{"compound": "Zr2Ge3SiN8", "space_group": "Imm2", "system": "neutral Zr vacancy, 28-atom cell, from the pure elements", "method": "vdW-DF3-opt2", "remark": "doubtful: it includes the strain energy of another functional's geometry", "defect formation energy [eV]": 9.8}
{"compound": "Ag2GeS3", "space_group": "Imm2", "method": "mBEEF", "remark": "doubtful: it includes the strain energy of another functional's geometry", "energy of formation [eV/atom]": -0.3, "measured": "Ag2GeS3 (Cmc21): formation enthalpy -198 kJ/mol, or -0.342 eV/atom (298 K, EMF)"}
{"compound": "AgAl6", "space_group": "R-3m", "system": "Pb-for-Ag substitution (Pb_Ag), 1 out of 4", "method": "LDA", "remark": "doubtful: it includes the strain energy of another functional's geometry", "substitution energy [eV]": 1.6}
{"compound": "ZrCo2Ni4", "space_group": "I4/mmm", "system": "(101) face, 11.0 Å slab", "method": "AM05", "calculated band gap [eV]": 0.0}
{"compound": "Nb4NiAs", "space_group": "P4/mcc", "system": "neutral As vacancy defect (v_As), 24-atom cell, μi = μi(pure element)", "method": "r²SCAN", "defect formation energy [eV]": 2.0}
{"compound": "Fe3PtNi4", "space_group": "Pmmm", "system": "neutral Pt vacancy defect (v_Pt), 32-atom host supercell", "method": "r²SCAN", "density of states within about 0.4 eV of the Fermi level [states/eV per atom]": 0.692, "spin polarisation near the Fermi level [%]": -57.20, "net spin moment of the cell [μB]": 48.29, "largest spin moment on one atom [μB]": 3.242}
{"compound": "AgAuCuSn", "space_group": "P2_1/m", "system": "(100) face, 10.2 Å slab", "method": "r2SCAN+SOC", "remark": "doubtful: it includes the strain energy of another functional's geometry", "surface energy [J/m2]": 0.6}
{"compound": "Sr2MgSb2", "space_group": "Cmc2_1", "method": "GGA-PBEsol", "volume [Å³/atom]": 33}
{"compound": "Fe3Co2Ni3", "space_group": "P4mm", "system": "Mn-for-Fe substitution (Mn_Fe) (site 1 of 3), with 16.7% manganese", "method": "PBEsol+DMFT", "largest lasting moment of a d shell in the paramagnet [μB]": 2.053, "largest instantaneous moment of a d shell [μB]": 2.492}
{"compound": "Ti2Pt2GaSb", "space_group": "I-42d", "system": "(110) face, 8.6 Å slab", "method": "r²SCAN", "mean distance to the nearest neighbour [Å]": 2.537, "distance between the film's outermost nuclei [Å]": 7.036, "shortest distance between two atoms [Å]": 2.484}
{"compound": "RbNa2NiO2", "space_group": "I4/mmm", "system": "(100) face, 9.3 Å slab", "method": "HISS", "remark": "doubtful: this k-mesh is coarse for a metal", "electron affinity [eV]": 1.4}
{"compound": "Ba2Pt6GaAs", "space_group": "R-3m", "system": "(11-20) face, 6.7 Å slab", "method": "HSE", "work function [eV]": 4.3}
{"compound": "Hf4NiGe", "space_group": "I422", "system": "(100) face, 6.5 Å slab", "method": "HSE", "remark": "doubtful: it includes the strain energy of another functional's geometry", "surface energy [J/m2]": 2.2}
{"compound": "HfTi3C2N2", "space_group": "P4/mmm", "system": "neutral N vacancy defect (v_N) (next to 2 Hf and 4 Ti), 32-atom host supercell", "method": "r²SCAN", "density of states within about 0.4 eV of the Fermi level [states/eV per atom]": 0.295}
{"compound": "C15 RbBi2", "system": "Pb-for-Bi substitution (Pb_Bi), 1 out of 16", "method": "r²SCAN", "remark": "doubtful: the k-mesh, or the interpolation on it, may be too coarse", "substitution energy [eV]": 0.4}
{"compound": "ScMnRuSi2", "space_group": "I-4m2", "method": "r²SCAN", "density of states within about 0.2 eV of the Fermi level [states/eV per atom]": 0.316, "spin polarisation near the Fermi level [%]": 32.50, "largest spin moment on one atom [μB]": 3.047}
{"compound": "CdZnSeTe", "space_group": "Pm", "system": "P substituting for Te (next to 1 Cd and 3 Zn), 1 in 8", "method": "PET-OMat-S+D3(BJ) (machine-learned potential)", "substitution energy [eV]": 0.8}
{"compound": "CrMnSe4", "space_group": "P2/m", "system": "two-dimensional crystal, 1 ML", "method": "HISS", "work function [eV]": 6.4}
{"compound": "Rb2OsO2F4", "space_group": "C2/m", "method": "HSE", "density [g/cm³]": 5.029, "β of the conventional cell [°]": 91.81}
{"compound": "PdZn5", "space_group": "Cmmm", "method": "HSE", "remark": "doubtful: it includes the strain energy of another functional's geometry", "energy of formation [eV/atom]": -0.3}
{"compound": "TiSnPt2Se8", "space_group": "P-1", "system": "Sb substituting for Pt, 1 in 4", "method": "LDA", "remark": "doubtful: it includes the strain energy of another functional's geometry", "substitution energy [eV]": 0.7}
{"compound": "Ba2V5O9", "space_group": "P4/mmm", "system": "N substituting for O (site 4 of 4), 1 in 18", "method": "GGA-PBEsol", "substitution energy [eV]": 2.9}
{"compound": "hcp Fe", "space_group": "P6_3/mmc", "method": "r²SCAN", "density of states within about 0.4 eV of the Fermi level [states/eV per atom]": 1.220}
{"compound": "CsVCl6", "space_group": "F-43m", "system": "(110) face, 14.2 Å slab", "method": "HSE", "ionization energy [eV]": 8.0}
{"compound": "V3GaC2", "space_group": "P63/mmc", "system": "neutral Ga vacancy, 48-atom cell, from the pure elements", "method": "LDA", "remark": "doubtful: it includes the strain energy of another functional's geometry", "defect formation energy [eV]": 2.7}
{"compound": "PdIn2", "space_group": "Fm-3m", "system": "(111) surface, 7.3 Å film", "method": "MACE-MPA-0 (machine-learned potential)", "surface energy [J/m2]": 0.6}
{"compound": "BaTeSe2", "space_group": "P4mm", "system": "K-for-Ba substitution (K_Ba), 1 out of 8", "method": "GGA-PBEsol", "density of states within about 0.4 eV of the Fermi level [states/eV per atom]": 0.267}
{"compound": "ZrNiCuAl", "space_group": "F-43m", "system": "(110) surface, 8.6 Å film", "method": "mTASK", "density of states within about 0.2 eV of the Fermi level [states/eV per atom]": 0.500}
{"compound": "TiMo5Al2", "space_group": "P-4m2", "system": "Si-for-Al substitution (Si_Al), 1 out of 8", "method": "HSE", "remark": "doubtful: it includes the strain energy of another functional's geometry", "substitution energy [eV]": -0.8}
{"compound": "Sr2CaPd4Sb3", "space_group": "C222", "system": "In-for-Pd substitution (In_Pd) (site 2 of 3), 1 out of 12", "method": "vdW-DF2", "density of states within about 0.4 eV of the Fermi level [states/eV per atom]": 0.419}
{"compound": "Ba5Sr4Ca4", "space_group": "P-1", "system": "Mg-for-Sr substitution (Mg_Sr), 1 out of 8", "method": "GGA-PBEsol", "substitution energy [eV]": 0.1}
{"compound": "Ti2Ag5", "space_group": "I4/mmm", "system": "(110) face, 8.2 Å slab", "method": "r2SCAN+rVV10", "work function [eV]": 4.1}